Computed values

compound & system & functional & remark & shortest O–Al bond length [angstrom] & distance from O to its farthest bonded Al neighbor [angstrom] & length of the O-B bond to the adsorbed species [angstrom] \\
\hline
bare (0001) surface of α-Al$_2$O$_3$ & surface O atom (bonded to 3 Al, and to B of the adsorbate; 0.1 Å above the adsorbate-free surface's top heavy atom) beside intact adsorbed BF3, adsorbed at an areal density of 0.73/nm² & r²SCAN+rVV10 & partly dissociated, with a bond stretched by over 18% & 1.83 & 2.20 & 1.49 \\